Simulation summary

CoCuAl3 in P3m1
functional: PBEsol
ab-plane ρ × λ: 12.93 10⁻¹⁶ Ω m²
ρ × λ parallel to the c axis: 24.16 10⁻¹⁶ Ω m²
ν (Hill average): 0.230
longitudinal acoustic velocity (polycrystalline average): 7.168 km/s
transverse elastic wave velocity in the polycrystal: 4.243 km/s
θ_D from the mean sound velocity: 583.1 K

Pd in Fm-3m, #225, under biaxial strain of -3% in the (001) plane
functional: PBE
ab-plane ρ × λ: 4.077 10⁻¹⁶ Ω m²
ρ × λ parallel to the c axis: 4.390 10⁻¹⁶ Ω m²
strain-induced change in total energy: 12.64 meV/atom
half-trace of the in-plane stress tensor (compression negative): -4.686 GPa

Ca2N in R-3m, #166, under biaxial strain of +0.75% in the (0001) plane
functional: revPBE
ab-plane ρ × λ: 22.53 10⁻¹⁶ Ω m²
ρ × λ parallel to the c axis: 303.6 10⁻¹⁶ Ω m²
strain-induced change in total energy: 1.125 meV/atom
half-trace of the in-plane stress tensor (compression negative): 0.982 GPa

MoW2 in I4/mmm, #139, keeping the NbW2 lattice
functional: PBEsol
ab-plane ρ × λ: 7.791 10⁻¹⁶ Ω m²
ρ × λ parallel to the c axis: 7.633 10⁻¹⁶ Ω m²

IrAl2 in P4/mmm, #123
functional: PBEsol
ab-plane ρ × λ: 10.29 10⁻¹⁶ Ω m²
ρ × λ parallel to the c axis: 15.87 10⁻¹⁶ Ω m²

CaF2-type CoSi2, +1.5% [001] uniaxial strain
functional: PBEsol
ab-plane ρ × λ: 9.429 10⁻¹⁶ Ω m²
ρ × λ parallel to the c axis: 9.009 10⁻¹⁶ Ω m²
strain-induced change in total energy: 1.174 meV/atom
uniaxial stress (tension positive): 2.009 GPa

AlB2-type VB2 in P6/mmm
functional: r2SCAN
ab-plane ρ × λ: 7.941 10⁻¹⁶ Ω m²
ρ × λ parallel to the c axis: 6.178 10⁻¹⁶ Ω m²

rock salt TiN, +0.8% [111] uniaxial strain
functional: optB88-vdW
ab-plane ρ × λ: 6.034 10⁻¹⁶ Ω m²
ρ × λ parallel to the c axis: 6.247 10⁻¹⁶ Ω m²
strain-induced change in total energy: 0.681 meV/atom
uniaxial stress (tension positive): 3.190 GPa